Computed values

An O atom (neighbours Zn at 1.82 Å (which has 3 O), Zn at 1.90 Å (4 O), In at 2.14 Å (5 O)) in low-density a-InGaZnO4 model with ρ = 5.53 g·cm⁻³ (defect-free, quenched sample 2, 1 eV broadening, energy scale calibrated to ZnO's measured peak) was studied in r2SCAN with half a core hole (remark: not checked against measurements; a learned potential made the glass), where its O K-edge σ_abs at peak 1 of 3 equals 1.31 Mb, its O K-edge XAS peak cross-section (peak 2 of 3) equals 0.87 Mb and its σ_peak (O K-edge XAS, peak 3 of 3) equals 0.68 Mb.